First-principles data

Crystal & System & Functional & Remark & Isotropic hf interaction constant a of ⁶⁹Ga [MHz] & ⁶⁹Ga anisotropic hyperfine parameter b (A∥ = a + 2b) [MHz] \\
\hline
α-GaN & Li_Ga–In_Ga center, charge -1, spin 1/2, about Cs symmetry, nucleus: Ga with 4 N at 1.93 to 1.97 Å, 1.94 Å from the atom with the most spin & r2SCAN on HSE06 geometries & the isotropic part lacks core polarization; in a test radical the isotropic part was over 25% off the all-electron value & -88.2 & -1.01 \\